Relaxed structures from a DFT study of the reaction SiH2Cl2(g) → SiH2Cl* + Cl* (dissociative adsorption) at the two atoms of one dimer (bare Si and bare Si) on otherwise H-covered 3C-SiC(001)-2×1

They can include metastable forms and reference structures, such as a clean host or a free molecule. Learned potentials proposed many of the starting structures, and made any amorphous part.

A slab (C48Cl2H32Si65), relaxed in r2SCAN+rVV10 with the first 48 atoms held:
147
Lattice="12.311 0 0 0 12.311 0 0 0 27.5" pbc="T T F"
H 1.539 1.739 6
H 4.617 1.739 6
H 7.694 1.739 6
H 10.772 1.739 6
H 1.539 4.416 6
H 4.617 4.416 6
H 7.694 4.416 6
H 10.772 4.416 6
H 1.539 7.895 6
H 4.617 7.895 6
H 7.694 7.895 6
H 10.772 7.895 6
H 1.539 10.572 6
H 4.617 10.572 6
H 7.694 10.572 6
H 10.772 10.572 6
Si 1.539 1.21 7.393
Si 4.617 1.21 7.393
Si 7.694 1.21 7.393
Si 10.772 1.21 7.393
Si 1.539 4.946 7.393
Si 4.617 4.946 7.393
Si 7.694 4.946 7.393
Si 10.772 4.946 7.393
Si 1.539 7.365 7.393
Si 4.617 7.365 7.393
Si 7.694 7.365 7.393
Si 10.772 7.365 7.393
Si 1.539 11.101 7.393
Si 4.617 11.101 7.393
Si 7.694 11.101 7.393
Si 10.772 11.101 7.393
C 0 1.539 8.399
C 3.078 1.539 8.399
C 6.156 1.539 8.399
C 9.233 1.539 8.399
C 0 4.617 8.399
C 3.078 4.617 8.399
C 6.156 4.617 8.399
C 9.233 4.617 8.399
C 0 7.694 8.399
C 3.078 7.694 8.399
C 6.156 7.694 8.399
C 9.233 7.694 8.399
C 0 10.772 8.399
C 3.078 10.772 8.399
C 6.156 10.772 8.399
C 9.233 10.772 8.399
Si 3.09 0 9.526
Si 6.143 0 9.527
Si 9.245 0 9.526
Si 12.299 0 9.527
Si 3.091 3.078 9.457
Si 6.144 3.078 9.458
Si 9.246 3.077 9.455
Si 12.301 3.077 9.456
Si 3.091 6.155 9.528
Si 6.137 6.155 9.527
Si 9.241 6.155 9.526
Si 12.3 6.155 9.525
Si 3.091 9.233 9.457
Si 6.143 9.233 9.457
Si 9.245 9.234 9.454
Si 12.301 9.233 9.456
C 1.541 3.078 10.534
C 7.702 3.077 10.533
C 1.54 9.232 10.535
C 7.7 9.236 10.53
C 1.539 0 10.576
C 4.615 0 10.627
C 7.695 0 10.574
C 10.771 0 10.629
C 4.616 3.078 10.588
C 10.772 3.077 10.585
C 1.538 6.155 10.576
C 4.613 6.155 10.631
C 7.689 6.155 10.574
C 10.77 6.155 10.627
C 4.615 9.233 10.588
C 10.773 9.234 10.584
Si 1.54 1.552 11.624
Si 7.693 1.552 11.622
Si 1.544 4.603 11.624
Si 7.654 4.605 11.625
Si 1.543 7.706 11.624
Si 7.651 7.707 11.621
Si 1.54 10.759 11.623
Si 7.691 10.76 11.621
Si 4.617 1.551 11.717
Si 10.771 1.552 11.719
Si 4.622 4.605 11.727
Si 10.779 4.603 11.711
Si 4.62 7.705 11.727
Si 10.777 7.708 11.708
Si 4.617 10.76 11.716
Si 10.772 10.76 11.717
C 0.019 1.545 12.76
C 3.058 1.546 12.761
C 6.176 1.542 12.757
C 9.212 1.547 12.761
C 0.02 4.606 12.753
C 3.056 4.613 12.768
C 6.174 4.603 12.758
C 9.227 4.605 12.771
C 0.016 7.702 12.757
C 3.054 7.697 12.768
C 6.173 7.707 12.759
C 9.22 7.71 12.758
C 0.019 10.766 12.759
C 3.058 10.765 12.761
C 6.175 10.769 12.757
C 9.213 10.765 12.761
Si 8.657 6.159 13.578
Si 0.349 0 13.789
Si 2.731 0 13.789
Si 6.501 0 13.786
Si 8.881 0.001 13.79
Si 0.348 3.076 13.804
Si 2.73 3.078 13.809
Si 6.483 3.081 13.802
Si 8.864 3.068 13.814
Si 0.345 6.152 13.771
Si 2.734 6.155 13.806
Si 0.35 9.234 13.801
Si 2.731 9.232 13.808
Si 6.48 9.229 13.801
Si 8.86 9.24 13.801
Si 6.32 6.153 13.991
H 3.437 0 15.096
H 5.794 -0.001 15.093
H 9.594 -0.001 15.094
H 3.441 3.073 15.113
H 5.781 3.076 15.11
H 9.594 3.069 15.106
H 11.933 3.086 15.101
H 11.904 6.138 15.061
H 3.396 6.156 15.133
H 3.439 9.237 15.113
H 5.783 9.235 15.112
H 9.596 9.217 15.096
H 11.936 9.234 15.1
H 11.949 12.309 15.094
H 9.531 6.304 15.234
Si 9.794 6.664 16.698
H 10.87 7.656 16.794
Cl 8.051 7.386 17.411
Cl 10.317 4.926 17.593

A slab (C48Cl2H32Si65), relaxed in r2SCAN+rVV10 with the first 48 atoms held:
147
Lattice="12.311 0 0 0 12.311 0 0 0 27.5" pbc="T T F"
H 1.539 1.739 6
H 4.617 1.739 6
H 7.694 1.739 6
H 10.772 1.739 6
H 1.539 4.416 6
H 4.617 4.416 6
H 7.694 4.416 6
H 10.772 4.416 6
H 1.539 7.895 6
H 4.617 7.895 6
H 7.694 7.895 6
H 10.772 7.895 6
H 1.539 10.572 6
H 4.617 10.572 6
H 7.694 10.572 6
H 10.772 10.572 6
Si 1.539 1.21 7.393
Si 4.617 1.21 7.393
Si 7.694 1.21 7.393
Si 10.772 1.21 7.393
Si 1.539 4.946 7.393
Si 4.617 4.946 7.393
Si 7.694 4.946 7.393
Si 10.772 4.946 7.393
Si 1.539 7.365 7.393
Si 4.617 7.365 7.393
Si 7.694 7.365 7.393
Si 10.772 7.365 7.393
Si 1.539 11.101 7.393
Si 4.617 11.101 7.393
Si 7.694 11.101 7.393
Si 10.772 11.101 7.393
C 0 1.539 8.399
C 3.078 1.539 8.399
C 6.156 1.539 8.399
C 9.233 1.539 8.399
C 0 4.617 8.399
C 3.078 4.617 8.399
C 6.156 4.617 8.399
C 9.233 4.617 8.399
C 0 7.694 8.399
C 3.078 7.694 8.399
C 6.156 7.694 8.399
C 9.233 7.694 8.399
C 0 10.772 8.399
C 3.078 10.772 8.399
C 6.156 10.772 8.399
C 9.233 10.772 8.399
Si 3.09 0 9.526
Si 6.142 0 9.526
Si 9.245 0 9.526
Si 12.299 0 9.527
Si 3.09 3.078 9.457
Si 6.143 3.078 9.457
Si 9.245 3.077 9.454
Si 12.301 3.077 9.456
Si 3.091 6.156 9.528
Si 6.137 6.156 9.527
Si 9.241 6.156 9.526
Si 12.3 6.156 9.525
Si 3.091 9.233 9.457
Si 6.144 9.233 9.458
Si 9.246 9.234 9.455
Si 12.302 9.233 9.456
C 1.54 3.078 10.535
C 7.7 3.075 10.53
C 1.54 9.233 10.535
C 7.701 9.234 10.532
C 1.539 0 10.576
C 4.615 0 10.627
C 7.695 0 10.574
C 10.772 0 10.628
C 4.615 3.078 10.588
C 10.773 3.077 10.584
C 1.538 6.156 10.576
C 4.614 6.156 10.632
C 7.69 6.156 10.575
C 10.77 6.156 10.627
C 4.616 9.233 10.589
C 10.773 9.234 10.585
Si 1.54 1.552 11.624
Si 7.692 1.551 11.62
Si 1.542 4.605 11.625
Si 7.652 4.603 11.62
Si 1.543 7.707 11.625
Si 7.653 7.708 11.625
Si 1.54 10.759 11.624
Si 7.692 10.759 11.622
Si 4.616 1.551 11.716
Si 10.773 1.551 11.717
Si 4.619 4.606 11.728
Si 10.78 4.603 11.708
Si 4.62 7.706 11.729
Si 10.781 7.709 11.711
Si 4.617 10.759 11.717
Si 10.772 10.76 11.718
C 0.02 1.545 12.76
C 3.058 1.546 12.761
C 6.175 1.541 12.757
C 9.213 1.545 12.759
C 0.018 4.608 12.755
C 3.053 4.614 12.769
C 6.173 4.604 12.758
C 9.221 4.599 12.759
C 0.02 7.704 12.754
C 3.054 7.697 12.769
C 6.174 7.709 12.761
C 9.227 7.711 12.769
C 0.019 10.766 12.76
C 3.058 10.765 12.761
C 6.176 10.769 12.758
C 9.212 10.766 12.757
Si 8.667 6.154 13.571
Si 0.349 0 13.789
Si 2.73 0 13.79
Si 6.502 -0.001 13.787
Si 8.883 -0.001 13.789
Si 0.348 3.078 13.804
Si 2.73 3.079 13.809
Si 6.482 3.081 13.799
Si 8.864 3.068 13.801
Si 0.335 6.157 13.78
Si 2.729 6.156 13.809
Si 0.349 9.233 13.804
Si 2.73 9.233 13.809
Si 6.486 9.231 13.805
Si 8.868 9.247 13.813
Si 6.33 6.155 13.983
H 3.438 0.001 15.096
H 5.796 0.001 15.094
H 9.596 -0.001 15.092
H 11.949 0.001 15.094
H 3.444 3.076 15.111
H 5.788 3.077 15.112
H 9.599 3.092 15.097
H 11.933 3.083 15.102
H 3.406 6.154 15.129
H 11.874 6.162 15.056
H 3.441 9.237 15.112
H 5.784 9.237 15.114
H 11.938 9.225 15.103
H 9.614 9.251 15.096
H 9.554 6.064 15.211
H 7.9 4.721 16.457
Si 8.936 5.75 16.584
Cl 8.226 7.493 17.311
Cl 10.515 5.095 17.678

A slab (C48Cl2H32Si65), relaxed in r2SCAN+rVV10 with the first 48 atoms held:
147
Lattice="12.311 0 0 0 12.311 0 0 0 27.5" pbc="T T F"
H 1.539 1.739 6
H 4.617 1.739 6
H 7.694 1.739 6
H 10.772 1.739 6
H 1.539 4.416 6
H 4.617 4.416 6
H 7.694 4.416 6
H 10.772 4.416 6
H 1.539 7.895 6
H 4.617 7.895 6
H 7.694 7.895 6
H 10.772 7.895 6
H 1.539 10.572 6
H 4.617 10.572 6
H 7.694 10.572 6
H 10.772 10.572 6
Si 1.539 1.21 7.393
Si 4.617 1.21 7.393
Si 7.694 1.21 7.393
Si 10.772 1.21 7.393
Si 1.539 4.946 7.393
Si 4.617 4.946 7.393
Si 7.694 4.946 7.393
Si 10.772 4.946 7.393
Si 1.539 7.365 7.393
Si 4.617 7.365 7.393
Si 7.694 7.365 7.393
Si 10.772 7.365 7.393
Si 1.539 11.101 7.393
Si 4.617 11.101 7.393
Si 7.694 11.101 7.393
Si 10.772 11.101 7.393
C 0 1.539 8.399
C 3.078 1.539 8.399
C 6.156 1.539 8.399
C 9.233 1.539 8.399
C 0 4.617 8.399
C 3.078 4.617 8.399
C 6.156 4.617 8.399
C 9.233 4.617 8.399
C 0 7.694 8.399
C 3.078 7.694 8.399
C 6.156 7.694 8.399
C 9.233 7.694 8.399
C 0 10.772 8.399
C 3.078 10.772 8.399
C 6.156 10.772 8.399
C 9.233 10.772 8.399
Si 3.089 0 9.526
Si 6.142 0 9.526
Si 9.244 0 9.525
Si 12.298 0 9.527
Si 3.091 3.077 9.455
Si 6.145 3.078 9.458
Si 9.246 3.078 9.456
Si 12.3 3.078 9.457
Si 3.091 6.155 9.527
Si 6.139 6.155 9.528
Si 9.242 6.155 9.527
Si 12.299 6.155 9.527
Si 3.091 9.234 9.455
Si 6.145 9.233 9.457
Si 9.246 9.234 9.455
Si 12.3 9.233 9.457
C 1.54 3.077 10.534
C 7.702 3.078 10.533
C 1.54 9.233 10.534
C 7.702 9.234 10.532
C 1.538 0 10.576
C 4.614 0 10.625
C 7.694 0 10.573
C 10.77 0 10.63
C 4.616 3.076 10.585
C 10.772 3.079 10.588
C 1.539 6.155 10.575
C 4.614 6.155 10.628
C 7.692 6.155 10.577
C 10.769 6.155 10.631
C 4.615 9.235 10.584
C 10.772 9.233 10.588
Si 1.539 1.552 11.624
Si 7.692 1.552 11.621
Si 1.544 4.603 11.622
Si 7.657 4.605 11.628
Si 1.544 7.707 11.623
Si 7.657 7.706 11.626
Si 1.539 10.759 11.623
Si 7.692 10.76 11.62
Si 4.616 1.551 11.714
Si 10.77 1.552 11.719
Si 4.621 4.602 11.721
Si 10.778 4.604 11.717
Si 4.62 7.709 11.72
Si 10.779 7.707 11.716
Si 4.615 10.76 11.714
Si 10.77 10.759 11.718
C 0.019 1.545 12.761
C 3.058 1.546 12.76
C 6.174 1.541 12.754
C 9.209 1.547 12.761
C 0.022 4.607 12.754
C 3.059 4.61 12.763
C 6.17 4.601 12.753
C 9.225 4.605 12.781
C 0.022 7.703 12.755
C 3.058 7.7 12.763
C 6.17 7.709 12.751
C 9.224 7.707 12.778
C 0.018 10.765 12.761
C 3.057 10.765 12.76
C 6.174 10.77 12.755
C 9.209 10.765 12.76
Si 8.664 6.156 13.604
Si 0.348 0 13.789
Si 2.73 0 13.788
Si 6.499 0.001 13.784
Si 8.88 0.001 13.788
Si 0.35 3.078 13.804
Si 2.731 3.079 13.806
Si 6.478 3.08 13.798
Si 8.861 3.065 13.817
Si 0.36 6.154 13.77
Si 2.741 6.155 13.797
Si 0.349 9.233 13.803
Si 2.731 9.232 13.805
Si 6.478 9.229 13.794
Si 8.862 9.246 13.811
Si 6.329 6.155 13.963
H 3.436 0 15.096
H 5.791 0 15.091
H 9.592 -0.001 15.093
H 11.95 0.001 15.095
H 3.439 3.076 15.112
H 5.763 3.065 15.099
H 9.588 3.052 15.112
H 11.935 3.086 15.101
H 3.407 6.155 15.123
H 11.966 6.15 15.076
H 3.439 9.235 15.111
H 5.771 9.236 15.101
H 11.936 9.226 15.102
H 9.587 9.258 15.11
Cl 9.588 6.167 15.947
H 7.099 7.568 16.592
Si 7.92 6.522 17.206
Cl 6.944 4.788 17.546
H 8.606 6.925 18.446
